DFT results

crystal & symmetry & functional & result \\
\hline
monoclinic HfZr$_3$Se$_2$S$_6$ & C2, #5 & PET-OMAD-S (machine-learned potential) & highest Γ-point phonon frequency of the simulation cell 382.1 cm⁻¹ \\
tetragonal SnSi$_3$ & P$\bar{4}$m2, #115 & GGA-PBEsol & highest Γ-point phonon frequency of the simulation cell 453.7 cm⁻¹; ΔE$_{mix}$ vs. Fd$\bar{3}$m Si and Fd$\bar{3}$m Sn 114.4 meV per atom \\